NaMgYI₆ (P312), on the lattice of NaMgBiI6 | DFT-PBEsol | mean distance to the nearest neighbour: 2.967 Å | mean distance from the Y site to its 6 nearest neighbours: 3.006 Å
GaAs (Cmcm), on the lattice of InAs | DFT-r2SCAN | mean distance to the nearest neighbour: 2.579 Å | mean distance from the Ga site to its 6 nearest neighbours: 2.941 Å
Li₈SnPbO₈ (Amm2), on the lattice of Li8SnGeO8 | DFT-HSE06 | mean distance to the nearest neighbour: 1.893 Å | mean distance from the Pb site to its 4 nearest neighbours: 2.036 Å
Zr₃TeSeS₄, freestanding sheet | DFT-r2SCAN | mean distance to the nearest neighbour: 2.619 Å | height between the outermost atoms: 3.478 Å | lattice constant a: 6.524 Å | lattice constant b: 11.28 Å | mean distance from the Zr site to its 6 nearest neighbours: 2.649 Å
MnNi7 (R-3m), on the lattice of MnPd7 | DFT-PBEsol | mean distance to the nearest neighbour: 2.708 Å | mean distance from the Ni site to its 12 nearest neighbours: 2.734 Å
VCu₃ (Pm3̄m), on the lattice of VIr3 | DFT-PBEsol | mean distance to the nearest neighbour: 2.683 Å | mean distance from the Cu site to its 12 nearest neighbours: 2.683 Å
MnNi5 (Imm2), on the lattice of MnPd5 | DFT-PBEsol | mean distance to the nearest neighbour: 2.557 Å | mean distance from the Ni site to its 12 nearest neighbours: 2.741 Å
Li₂BaSiO₄ (I4̄2m), +2% biaxial strain in the (100) plane, other dimensions held | DFT-r2SCAN | mean distance to the nearest neighbour: 1.889 Å | shortest distance from Li to its first shell of neighbours: 2.099 Å | longest distance from Li to its first shell of neighbours: 2.165 Å
CdHgGe₂P₃As (P1), on the lattice of ZnHgGe2P3As | DFT-r2SCAN | mean distance to the nearest neighbour: 2.359 Å | mean distance from the Cd site to its 4 nearest neighbours: 2.521 Å
C₁₀H₁₀AuN₂Se₈ (P1̄), on the lattice of C10H10AuN2S8 | r2SCAN+D3(BJ) | mean distance to the nearest neighbour: 1.392 Å | mean distance from the Se site to its first shell of neighbours: 1.879 Å
GeSb₂Te₄ (R3m), +2.25% shear strain between [1-100] and [0001] | r2SCAN+rVV10 | mean distance to the nearest neighbour: 2.964 Å | shortest distance from Ge to its first shell of neighbours: 2.816 Å | longest distance from Ge to its first shell of neighbours: 2.816 Å
InGaAs2 (P3m1), on the lattice of InGaSb2 | DFT-r2SCAN | mean distance to the nearest neighbour: 2.699 Å | mean distance from the As site to its 4 nearest neighbours: 2.751 Å
W₂MoGe₂Si₄ (Fmm2), +4.5% shear strain between [001] and [100] | DFT-PBEsol | mean distance to the nearest neighbour: 2.602 Å | shortest distance from Si to its first shell of neighbours: 2.582 Å | longest distance from Si to its first shell of neighbours: 2.689 Å
FeCu3C6N6 (P-31m) | DFT-PBEsol | mean distance to the nearest neighbour: 1.331 Å | mean distance from the Cu site to its 2 nearest neighbours: 1.778 Å
CoCu₆Al₇ (P2/m), +1.5% biaxial strain in the (001) plane, other dimensions held | DFT-r2SCAN | mean distance to the nearest neighbour: 2.532 Å | shortest distance from Cu to its first shell of neighbours: 2.539 Å | longest distance from Cu to its first shell of neighbours: 3.035 Å
GdPd₂P₂ (I4/mmm), on the lattice of GdNi2P2 | DFT-PBEsol | mean distance to the nearest neighbour: 2.332 Å | mean distance from the Pd site to its 4 nearest neighbours: 2.325 Å
Ti₂P (Pnma), on the lattice of V2P | DFT-PBEsol | mean distance to the nearest neighbour: 2.359 Å | mean distance from the Ti site to its first shell of neighbours: 2.685 Å
monoclinic ZrO₂, +4.5% shear strain between [010] and [100] | DFT-HSE06 | mean distance to the nearest neighbour: 2.077 Å | shortest distance from Zr to its first shell of neighbours: 2.016 Å | longest distance from Zr to its first shell of neighbours: 2.305 Å
CsRbK₂Pt₂Te₄ (C2), +1% biaxial strain in the (010) plane, other dimensions held | DFT-HSE06 | mean distance to the nearest neighbour: 3.048 Å | shortest distance from Pt to its first shell of neighbours: 2.654 Å | longest distance from Pt to its first shell of neighbours: 2.666 Å
RbMnSb (P4/nmm), on the lattice of RbMnBi | DFT-PBEsol | mean distance to the nearest neighbour: 3.068 Å | mean distance from the Sb site to its 4 nearest neighbours: 2.759 Å
PtF₄ (I4₁md), +1.5% uniaxial strain along [110], other dimensions held | DFT-PBEsol | mean distance to the nearest neighbour: 1.909 Å
VMo₂O₈ (C2/m), on the lattice of TaMo2O8 | DFT-PBEsol | mean distance to the nearest neighbour: 1.797 Å | mean distance from the V site to its 6 nearest neighbours: 1.916 Å
BeCd2SeTe2 (Imm2), on the lattice of BeZn2SeTe2 | DFT-HSE06 | mean distance to the nearest neighbour: 2.377 Å | mean distance from the Cd site to its 4 nearest neighbours: 2.661 Å
A15 Cr₃Ge, -4.5% biaxial strain in the (111) plane, other dimensions held | DFT-r2SCAN | mean distance to the nearest neighbour: 2.261 Å | shortest distance from Ge to its first shell of neighbours: 2.437 Å | longest distance from Ge to its first shell of neighbours: 2.487 Å